First-principles data

With DFT (PBEsol), we obtain for the Ru(0001)/Ti(0001) coincidence interface with a solute Ag atom (one solute atom per 1.01 nm², with Ti strained 2.2% and 2.2% to fit a 16:13 surface-cell match at 13.9° rotation) (remark: not checked against measurements; an idealized interface, with no sites tried inside the Ti; a lower structure may exist) an E_seg,min (from a bulk Ru substitutional site, negative if bound) of -0.81 eV.

With RPBE, we obtain for Pd at the (20-21)[1-210] symmetric tilt grain boundary in hcp Ru (one solute atom per 0.72 nm²) (remark: the same calculation in r2SCAN missed its lab check) an E_seg,min (from a bulk Ru substitutional site, negative if bound) of -0.55 eV.

Calculations on S at the coincidence-site interface formed by Ru(0001) and WC-structure TaN(0001) with N termination (area per solute 1.01 nm², supercell with 16:13 surface cells, rotation angle 13.9°, in-plane strains in TaN of 2.2% and 2.2%) with r2SCAN meta-GGA (remark: not checked against measurements; an idealized interface, with no sites tried inside the TaN) yield an E_seg,min (from a bulk Ru substitutional site, negative if bound) of -1.98 eV.